DFT results

Within r2SCAN, rocksalt lead selenide (Fm-3m) is found to have a bulk modulus of 52 GPa. Experimentally, it has a bulk modulus of 54 GPa (cubic, from single-crystal elastic constants).
Within PBEsol, ordered Hf0.5Ti0.5GeSi (F222) is found to have a density of states within about 0.2 eV of the Fermi level of 0.347 states/eV per atom.
Within PBEsol, Mg6SnO7 (R-3m) is found to have a volume of 10.2 Å³ per atom.
Within PW91+U, Ge2TiSnO6 (I4mm) (at 6 GPa) is found to have a volume of 12.8 Å³ per atom.